Computed values

According to r2SCAN, CsLiOsH6 (space group Cm, monoclinic) has a Cs-site Vzz of -17.3 ×10²¹ V/m², an EFG asymmetry parameter η at the Cs site of 0.15, an absolute value of the nuclear quadrupole coupling constant of cesium of 1.43 MHz, a highest ν_NQR(Cs) of 0.306 MHz, a Li-site Vzz of 0.21 ×10²¹ V/m² and an EFG asymmetry parameter η at the Li site of 0.66.
At the r2SCAN level, Eu2AgSi3 (space group Fddd, orthorhombic) shows a ratio of absorption cross-section to particle volume for a small sphere suspended in water at wavelengths of 400 to 700 nm of 12 μm²/μm³ and a ratio of absorption cross-section to particle volume for a small sphere suspended in water at wavelengths of 700 to 1350 nm of 6.6 μm²/μm³.
According to r2SCAN, YSbO4 (space group P21/c, monoclinic) has a calculated direct band gap of 3.43 eV and a calculated Eg (with SOC) of 3.33 eV.
According to r²SCAN + spin-orbit coupling, AcPO4 (space group P21/c) has a magnitude of the valence-band spin splitting of 0.00 meV, a k-linear spin-splitting coefficient of the valence band of 0.00 eV Å, a spin-orbit-induced spin splitting in the conduction band of 0.00 meV and a spin-splitting strength α in the conduction band of 0.00 eV Å.
According to r2SCAN, Ca6Au3Ge5 (space group Cm) has a N(EF) of 0.36 per eV per atom.
According to r2SCAN, Ca5Pd2Ag2 (space group Cmce, orthorhombic) has a Ca 3d partial density of states at the Fermi level per eV per Ca atom of 0.46, a Pd 4d partial density of states at the Fermi level per eV per Pd atom of 0.098 and an Ag 4d partial density of states at the Fermi level per eV per Ag atom of 0.020.
At the r²SCAN+rVV10 level, Ag2TeI8 (space group C2/m) shows a Bader partial charge averaged over Ag sites of 0.33 e, a Bader partial charge averaged over Te sites of 0.89 e and a Bader partial charge averaged over I sites of -0.20 e.
At the r²SCAN+U level, CuGaRhO4 (space group P4122) (remark: Some of its fitted couplings may be false, so none of these values can be relied on) shows a θCW of 19 K.